First-principles data

| Crystal | Case | Functional | Remark | Result |
|---|---|---|---|---|
| β-Si3N4(0001) bearing 6.0 NH2 groups and 6.0 NH groups per nm² | reaction N-H* + GaMe3 → N-GaMe2* + CH4 (first ligand exchange), lateral cell area of 1.50 nm² | transition-state theory on ωB97M-V//r²SCAN+rVV10 with a CCSD(T) cluster correction | r2SCAN+rVV10 missed its lab check on barriers | log10 of the rate of crossing the barrier in s⁻¹ (from the gas at 1 Torr, per free site, 200 °C) -5.7; log10 of the rate of crossing the barrier in s⁻¹ (from the gas at 1 Torr, per free site, 300 °C) -4.8; log10 of the rate of crossing the barrier in s⁻¹ (from the gas at 1 Torr, per free site, 400 °C) -4.2; log10 of the rate constant of crossing the barrier in s⁻¹ (from the adsorbed state, 100 °C) -7.2; log10 of the rate constant of crossing the barrier in s⁻¹ (from the adsorbed state, 200 °C) -3.0; log10 of the rate constant of crossing the barrier in s⁻¹ (from the adsorbed state, 300 °C) -0.3 |
| Si(100)-(2×1):Cl with one Cl per dimer atom | etch step (*Ge)2(*SiCl)SiCl + HCl(g) → (*Ge)(*SiCl)SiCl2 + *GeH (HCl breaking the Si-Ge back bond; Ge in place of two of the site's Si neighbours), 1.18 nm² slab model | transition-state theory on HSE06-D3(BJ)//r²SCAN+rVV10 | r2SCAN+rVV10 missed its lab check on barriers | log10 of the rate of crossing the barrier in s⁻¹ (from the gas at 1 Torr, per free site, 25 °C) -23.5; log10 of the rate of crossing the barrier in s⁻¹ (from the gas at 1 Torr, per free site, 250 °C) -12.2; log10 of the rate of crossing the barrier in s⁻¹ (from the gas at 1 Torr, per free site, 600 °C) -6.0; log10 of the rate constant of crossing the barrier in s⁻¹ (from the adsorbed state, 25 °C) -17.4; log10 of the rate constant of crossing the barrier in s⁻¹ (from the adsorbed state, 250 °C) -5.3 |
| H-precovered 4H-SiC(000-1) surface with bilayer steps, bare only where the reaction needs open sites | reaction AlCl3(g) → AlCl2* + Cl* (dissociative adsorption; AlCl2 goes to the Si atom and Cl to the C atom) at an atom of a step's edge and a top atom bonded to it (bare Si and bare C), lateral cell area of 2.62 nm² | transition-state theory on rev-vdW-DF2//r²SCAN+rVV10 | r2SCAN+rVV10 missed its lab check on barriers | log10 of the rate of crossing the barrier in s⁻¹ (from the gas at 1 Torr, per free site, 1100 °C) 3.2; log10 of the rate of crossing the barrier in s⁻¹ (from the gas at 1 Torr, per free site, 1350 °C) 3.2; log10 of the rate of crossing the barrier in s⁻¹ (from the gas at 1 Torr, per free site, 1600 °C) 3.1; log10 of the rate constant of crossing the barrier in s⁻¹ (from the adsorbed state, 1100 °C) 4.0; log10 of the rate constant of crossing the barrier in s⁻¹ (from the adsorbed state, 1350 °C) 5.5; log10 of the rate constant of crossing the barrier in s⁻¹ (from the adsorbed state, 1600 °C) 6.6 |
| SiO2 (amorphous, free surface OH: 1.4 nm⁻²) | etch step (*O)3Si(OH) + HF(g) → (*O)3SiF + H2O(g) (HF replacing OH), Si site, reactant r(Si-O) = 1.62, 1.64, 1.64, 1.66 Å, rupture of the 1.62 Å bond, A_cell = 1.45 nm² | transition-state theory on HSE06-D3(BJ)//r²SCAN+rVV10 with a ωB97M-V cluster correction | r2SCAN+rVV10 missed its lab check on barriers; one patch of a glass that a learned potential made; one site of one small amorphous model; other bonds change too; the surface is metastable, as it has a lower form | log10 of the rate of crossing the barrier in s⁻¹ (from the gas at 1 Torr, per free site, 25 °C) -9.6; log10 of the rate of crossing the barrier in s⁻¹ (from the gas at 1 Torr, per free site, 250 °C) -4.6; log10 of the rate of crossing the barrier in s⁻¹ (from the gas at 1 Torr, per free site, 600 °C) -1.9; log10 of the rate constant of crossing the barrier in s⁻¹ (from the adsorbed state, 25 °C) -5.0; log10 of the rate constant of crossing the barrier in s⁻¹ (from the adsorbed state, 250 °C) 2.1; log10 of the rate constant of crossing the barrier in s⁻¹ (from the adsorbed state, 600 °C) 5.9 |
| chlorine-passivated Si0.5Ge0.5(100)-2×1 surface with a single Cl bonded to every dimer atom | etch step (*Ge)(*Si)(*SiCl)GeCl + HCl(g) → (*Si)(*SiCl)GeCl2 + *GeH (HCl breaking the Ge-Ge back bond), at the Ge that starts bonded to Cl at 2.16, Si at 2.40, Si at 2.47 and Ge at 2.44 Å, whose 2.44 Å bond breaks, 1.22 nm² cell | transition-state theory on RPBE//r²SCAN+rVV10 | r2SCAN+rVV10 missed its lab check on barriers; a lower path may exist; one random arrangement of the alloy | log10 of the rate of crossing the barrier in s⁻¹ (from the gas at 1 Torr, per free site, 25 °C) -37.2; log10 of the rate of crossing the barrier in s⁻¹ (from the gas at 1 Torr, per free site, 250 °C) -20.1; log10 of the rate of crossing the barrier in s⁻¹ (from the gas at 1 Torr, per free site, 600 °C) -10.8 |
| hydrogen-terminated germanium (111) with one Ge-H bond per top-layer atom | etch step (*Ge)SiHF2 + HCl(g) → *GeH + SiHClF2(g) (HCl breaking the last Si-Ge back bond), 1.25 nm² slab model | transition-state theory on HSE06-D3(BJ)//r²SCAN+rVV10 with a CCSD(T) cluster correction | r2SCAN+rVV10 missed its lab check on barriers | log10 of the rate of crossing the barrier in s⁻¹ (from the gas at 1 Torr, per free site, 25 °C) -22.0; log10 of the rate of crossing the barrier in s⁻¹ (from the gas at 1 Torr, per free site, 250 °C) -11.6; log10 of the rate of crossing the barrier in s⁻¹ (from the gas at 1 Torr, per free site, 600 °C) -6.0; log10 of the rate constant of crossing the barrier in s⁻¹ (from the adsorbed state, 25 °C) -15.7; log10 of the rate constant of crossing the barrier in s⁻¹ (from the adsorbed state, 250 °C) -4.2 |
| clean (010) facet of β-Ga2O3 | ligand transfer O* + COCl2 → O-COCl* + Cl*, which hands Cl to a top Ga atom (originally bonded to 3 O), A = 1.37 nm² per surface cell | transition-state theory on RPBE//r²SCAN+rVV10 | not checked against measurements; the surface is metastable, as it has a lower form | log10 of the rate of crossing the barrier in s⁻¹ (from the gas at 1 Torr, per free site, 350 °C) -3.9 |
| amorphous Al2O3 with 7.2 F/nm² | ligand transfer F* + HCl → Cl* + HF, which hands Cl to a top Al atom (originally bonded to 2 O and 2 F), A = 1.11 nm² per surface cell | transition-state theory on ωB97M-V//r²SCAN+rVV10 | r2SCAN+rVV10 missed its lab check on barriers; a lower path may exist; one patch of a glass that a learned potential made; the barrier may be largely the molecule's release from another site; the products lie above the transition state; the surface is metastable, as it has a lower form | log10 of the rate of crossing the barrier in s⁻¹ (from the gas at 1 Torr, per free site, 150 °C) -0.9; log10 of the rate of crossing the barrier in s⁻¹ (from the gas at 1 Torr, per free site, 250 °C) -0.3; log10 of the rate of crossing the barrier in s⁻¹ (from the gas at 1 Torr, per free site, 350 °C) 0.2; log10 of the rate constant of crossing the barrier in s⁻¹ (from the adsorbed state, 150 °C) 2.7; log10 of the rate constant of crossing the barrier in s⁻¹ (from the adsorbed state, 250 °C) 4.5; log10 of the rate constant of crossing the barrier in s⁻¹ (from the adsorbed state, 350 °C) 5.8 |
| AlN(10-10) surface with one terminal Al-F bond per top-layer Al and one terminal N-H bond per top-layer N | etch step *AlF + HCl(g) → *AlF-Cl + H (on 1 N) (HCl splitting its H-Cl bond), 0.93 nm² slab model | transition-state theory on RPBE//r²SCAN+rVV10 | not checked against measurements; a higher saddle may lie on the way | log10 of the rate of crossing the barrier in s⁻¹ (from the gas at 1 Torr, per free site, 25 °C) -40.7; log10 of the rate of crossing the barrier in s⁻¹ (from the gas at 1 Torr, per free site, 250 °C) -22.4; log10 of the rate of crossing the barrier in s⁻¹ (from the gas at 1 Torr, per free site, 600 °C) -12.5 |
| otherwise adsorbate-free GaN(11-20) surface | reaction H2(g) + CH3* → H* + CH4(g) (exchange with a surface group; the molecule's H atom bonds to the surface group's C atom, and the rest of the molecule stays on the surface) at a surface Ga atom, N-H at a neighbouring site, 1.14 nm² periodic surface cell | transition-state theory on r²SCAN+rVV10 | not checked against measurements | log10 of the rate of crossing the barrier in s⁻¹ (from the gas at 1 Torr, per free site, 700 °C) -2.3; log10 of the rate of crossing the barrier in s⁻¹ (from the gas at 1 Torr, per free site, 900 °C) -1.4; log10 of the rate of crossing the barrier in s⁻¹ (from the gas at 1 Torr, per free site, 1100 °C) -0.7 |
| clean Si(001)-(2×1) surface with one P substituted just below the reaction site | reaction SiH3CH3(g) → SiH2CH3* + H* (dissociative adsorption) at the two atoms of one dimer (bare Si and bare Si), lateral cell area of 2.36 nm² | transition-state theory on r²SCAN+rVV10 | this method missed its lab check on barriers | log10 of the rate of crossing the barrier in s⁻¹ (from the gas at 1 Torr, per free site, 400 °C) 3.2; log10 of the rate of crossing the barrier in s⁻¹ (from the gas at 1 Torr, per free site, 600 °C) 2.9; log10 of the rate of crossing the barrier in s⁻¹ (from the gas at 1 Torr, per free site, 800 °C) 2.7; log10 of the rate of crossing the barrier in s⁻¹ (from the gas at 1 Torr, per free site, 1000 °C) 2.6; log10 of the rate constant of crossing the barrier in s⁻¹ (from the adsorbed state, 400 °C) 10.1; log10 of the rate constant of crossing the barrier in s⁻¹ (from the adsorbed state, 600 °C) 10.6 |
| clean RuAl(110) surface | etch step CHF3(g) → CHF2 (on 2 Ru) + F (on 1 Al and 1 Ru) (CHF3 breaking its C-F bond), A = 1.00 nm² per surface cell | transition-state theory on rev-vdW-DF2//r²SCAN+rVV10 | not checked against measurements; a lower path may exist; its electronic state is in doubt; r2SCAN+rVV10's magnetism here may be an artefact | log10 of the rate of crossing the barrier in s⁻¹ (from the gas at 1 Torr, per free site, 25 °C) -13.9; log10 of the rate of crossing the barrier in s⁻¹ (from the gas at 1 Torr, per free site, 250 °C) -6.4; log10 of the rate of crossing the barrier in s⁻¹ (from the gas at 1 Torr, per free site, 600 °C) -2.1; log10 of the rate constant of crossing the barrier in s⁻¹ (from the adsorbed state, 25 °C) -6.7; log10 of the rate constant of crossing the barrier in s⁻¹ (from the adsorbed state, 250 °C) 1.9 |